Simulation summary

Compound; Case; Functional; Remark; Result
formation of the neutral complex [Ca(SO₄)(H₂O)₅] from [Ca(H₂O)₉]²⁺ and SO₄²⁻ with release of 4 H₂O in aqueous solution; ligand, in any protonation state: sulfate; LC-ωPBE-D3(BJ)/SMD//B3LYP-D4 with no outer waters; "the same calculation in ωB97M-V/SMD missed its lab check; the method's mean absolute error on like measurements is 8.8 log units"; log10 K_assoc at T = 25 °C 14.0
reaction [Pd(H₂O)₄]²⁺ + C₃H₄N₂ ⇌ [Pd(C₃H₄N₂)(H₂O)₃]²⁺ + H₂O in aqueous solution; ligand, in any protonation state: pyrazole; r²SCAN-D4/SMD//B3LYP-D4 with no outer waters; "the same calculation in ωB97M-V/SMD missed its lab check; the method's mean absolute error on like measurements is 8.8 log units"; log10 K_assoc at T = 25 °C 11.1
the aqueous equilibrium [V(H2O)6]³⁺ + Cl⁻ ⇌ [VCl(H2O)5]²⁺ + H2O; -; ωB97M-V/SMD//B3LYP-D4 with no outer waters; "this method missed its lab check; the method's mean absolute error on like measurements is 8.1 log units"; "log10 K_assoc at T = 25 °C 11.1; standard-state reaction Gibbs free energy (25 °C) -63.2 kJ/mol"
the aqueous equilibrium [Ni(H2O)6]²⁺ + C2H3N4⁻ ⇌ [Ni(C2H4N4)(OH)(H2O)4]⁺ + H2O; ligand, in any protonation state: 3-amino-1,2,4-triazole; LC-ωPBE-D3(BJ)/SMD//B3LYP-D4 with no outer waters; "the same calculation in ωB97M-V/SMD missed its lab check; the method's mean absolute error on like measurements is 8.8 log units"; log10 K_assoc at T = 25 °C 12.6
reaction of [Co(H₂O)₆]²⁺ with C₃H₁₀N₂ in water to give [Co(C₃H₁₀N₂)(H₂O)₄]²⁺ and 2 H₂O; ligand, in any protonation state: 1,3-diaminopropane; ωB97M-V/SMD//B3LYP-D4 with no outer waters; "this method missed its lab check; the method's mean absolute error on like measurements is 8.1 log units"; "log10 K_assoc at T = 25 °C 11.0; standard-state reaction Gibbs free energy (25 °C) -63.0 kJ/mol"
aqueous complex formation ([Pt(H₂O)₄]^2+ + C₃H₃N₂^- = [Pt(C₃H₄N₂)(OH)(H₂O)₂]^+ + H₂O); ligand, in any protonation state: imidazole; PBE0-D3(BJ)/SMD//B3LYP-D4 with 12 explicit outer waters; "the same calculation in ωB97M-V/SMD missed its lab check; the method's mean absolute error on like measurements is 2.2 log units"; log10 K_assoc at T = 25 °C 26.1
aqueous complexation reaction [VOCl(H₂O)₄]⁺ + Cl⁻ = [VOCl₂(H₂O)₃]⁰ + H₂O; -; PBE0-D3(BJ)/SMD//B3LYP-D4 with no outer waters; "the same calculation in ωB97M-V/SMD missed its lab check; the method's mean absolute error on like measurements is 8.8 log units"; log10 K_assoc at T = 25 °C 8.5
C₂H₄N₄ binding to [Ru(H₂O)₆]³⁺ in water (giving [Ru(C₂H₄N₄)(H₂O)₅]³⁺ + H₂O); ligand, in any protonation state: 3-amino-1,2,4-triazole; PBE0-D3(BJ)/SMD//B3LYP-D4 with no outer waters; "the same calculation in ωB97M-V/SMD missed its lab check; the method's mean absolute error on like measurements is 8.8 log units"; log10 K_assoc at T = 25 °C 13.4
aqueous complex formation ([Pt(H₂O)₄]^2+ + NO₃^- = [Pt(NO₃)(H₂O)₃]^+ + H₂O); ligand, in any protonation state: nitrate; DLPNO-CCSD(T)/CBS//B3LYP-D4 plus ωB97M-V/SMD solvation with no outer waters; "the same calculation in ωB97M-V/SMD missed its lab check; the method's mean absolute error on like measurements is 9.5 log units"; log10 K_assoc at T = 25 °C 6.1
aqueous equilibrium [Cu(CN)3]²⁻ + CN⁻ ⇌ [Cu(CN)4]³⁻; ligand, in any protonation state: cyanide; ωB97M-V/SMD//B3LYP-D4 with no outer waters; "this method missed its lab check; the method's mean absolute error on like measurements is 8.1 log units"; "log10 K_assoc at T = 25 °C 0.1; standard-state reaction Gibbs free energy (25 °C) -0.6 kJ/mol"
aqueous equilibrium [Ag(NH3)3]⁺ + NH3 ⇌ [Ag(NH3)4]⁺; -; ωB97M-V/SMD//B3LYP-D4 with 12 explicit outer waters plus a DLPNO-CCSD(T) correction found without them; "the same calculation in ωB97M-V/SMD missed its lab check; the method's mean absolute error on like measurements is 2.3 log units; a species often fell apart among outer waters"; log10 K_assoc at T = 25 °C -0.6
the aqueous equilibrium [Cu(H2O)6]²⁺ + C4H4O6²⁻ ⇌ [Cu(C4H4O6)(H2O)3] + 3 H2O; ligand, in any protonation state: L-tartrate; ωB97M-V/SMD//B3LYP-D4 with no outer waters; "this method missed its lab check; the method's mean absolute error on like measurements is 8.1 log units"; "log10 K_assoc at T = 25 °C 13.5; standard-state reaction Gibbs free energy (25 °C) -77.2 kJ/mol"